Calculated properties

1. VMnFe4 (space group F-43m): r2SCAN (remark: doubtful) net magnetic moment μ 1.91 μB per atom
2. Hf2ZrVN4 (space group Pmmm): r2SCAN+rVV10 net magnetic moment μ 0.27 μB per atom
3. A-type Gd2O3, under biaxial strain of +1.5% in the (10-10) plane: DD-r2SCANH net magnetic moment μ 2.80 μB per atom
4. MgFe2TaO6 (space group R3): PBEsol (remark: not the ground state) net magnetic moment μ 0.90 μB per atom
5. AuCu3-type PuAl3, +4.5% equibiaxial strain in (001), other strain components zero: r2SCAN net magnetic moment μ 0.00 μB per atom
6. RuNi2AgCu4 (space group R-3m): BEEF-vdW net magnetic moment μ 0.23 μB per atom
7. MnGeN2 (space group P63/mmc): PBEsol net magnetic moment μ 0.58 μB per atom
8. CaLaMn4Ge4 (space group P4/mmm): HSE06 net magnetic moment μ 1.66 μB per atom
9. CoCrRhSe4 (space group Cm), parallel spin configuration: r2SCAN net magnetic moment μ 0.57 μB per atom
10. Mn6Te5S (space group R3), uniaxial [11-20] strain of +0.8%: r2SCAN net magnetic moment μ 0.00 μB per atom
11. CrAu2 (space group Pnma): TM (remark: not the ground state) net magnetic moment μ 1.31 μB per atom
12. Fe2Ir4Pt3 (space group C2/m): HSE06 (remark: not the ground state) net magnetic moment μ 0.98 μB per atom